Simulation summary

At the HSE06 level, O vacancy in the vicinity of the a-SiO2/a-HfO2 interface (1.5 Å into the amorphous SiO2 from interface 1) (remark: one site in one model; shallow levels aren't counted) shows a stable charge state at the a-HfO2 VBM of 2 e and a stable charge state with the Fermi level at the conduction band minimum of a-HfO2 of 0.00 e.